{"compound": "hexagonal cadmium telluride", "system": "+3% shear strain between [11-20] and [1-100]", "method": "PET-OMat-S (machine-learned potential)", "E(ε) − E(0) [meV/atom]": 1.225, "shear stress [GPa]": 0.358}